Simulation summary

crystal	symmetry	case	functional	remark	result
GaSbTe3	P2_1/m	free-standing 2D crystal, 2 layers thick	HSEsol	-	ionization potential 5.05 eV
Cl3SnTl	R3c	neutral missing Tl atom, 30-atom host supercell	TASK	doubtful: the moment doesn't fit the electron count, so bands are partly filled on this k-mesh	net spin moment of the cell 0.556 μB; largest spin moment on one atom 0.141 μB
AcScTeO6	P312	neutral Sc interstitial, 27-atom cell, from the pure elements	hybrid DFT (HSE06)	doubtful: it includes the strain energy of another functional's geometry	defect formation energy -2.08 eV
IrNi2V3	C2/m	-	DFT (r2SCAN)	-	volume 12.3 Å³ per atom